DFT results

compound  symmetry  functional  remark  formation energy from the elements [eV per atom]
CdP2  P-3m1  SOGGA  doubtful: it includes the strain energy of another functional's geometry  0.13
TiMo3N4  P-3m1  HSE  -  -0.69
CaPdAlSi2  I-4m2  optB88-vdW  -  -0.62
Ba3AlO5  I4/mcm  r²SCAN  -  -2.83
AgCuHgGeS4  I-4  r²SCAN  -  -0.35
chalcopyrite CuAlSe2  I-42d  DFT-LDA  -  -0.62
Ba2LaRuO6  R-3  DFT-LDA  not the ground state  -2.77
Zr2Ti3Ir  R-3m  MACE-MPA-0 (machine-learned potential)  -  -0.40
Cs2GeCl5I  I4mm  BEEF-vdW  -  -1.46
SnHf2SiO8  Immm  TM  -  -2.88
Ta2V3Nb  R-3m  revTPSS  -  -0.02
Zn4SSe2Te  R3m  HSE  -  -0.80
ScCoRhSi2  I-4m2  HSE  -  -0.92
CsRb2KH4  Cmmm  BEEF-vdW  -  -0.21
Sc3SnTe2  Immm  GGA-PBEsol  -  -1.04
Mg2CdP2  P3m1  GGA-PBEsol  -  -0.44
ordered Mg0.5Zn0.5S  P-4m2  GGA-PBEsol  -  -1.11
LuGa4AlP6  P3m1  PET-OMat-S (machine-learned potential)  -  -0.52
CdCo3O4  R3m  HSE  not the ground state; doubtful: it includes the strain energy of another functional's geometry  -1.36
ZnHfF6  R-3  GGA-PBEsol  doubtful: two programs disagree under PBEsol  -3.22
Nb2SiSb3  P-4m2  r2SCAN-L  -  -0.18
Ca3Si5  P-62m  DFT-LDA  -  -0.47
CrC4  P4/mnc  PET-OMat-S (machine-learned potential)  -  0.82
Al7P2As4Sb  R3m  vdW-DF-cx  doubtful: it includes the strain energy of another functional's geometry  -0.44
YScAlN3  C2/m  GGA-PBEsol  -  -1.58
SrCa3S4  P4/mmm  mBEEF  -  -2.39
ZrIr7  Fm-3m  OFR2  -  -0.36
NbTaS3Se  P3m1  HSE  doubtful: it includes the strain energy of another functional's geometry  -1.07
TiTaWCu  F-43m  SCAN+rVV10  -  -0.02
LaAu5  F-43m  GGA-PBEsol  -  -0.50
WRh3Al4  Pmmm  HSE  -  -0.92
Cd2MgZnS2Se2  Pm  AM05  doubtful: it includes the strain energy of another functional's geometry  -0.77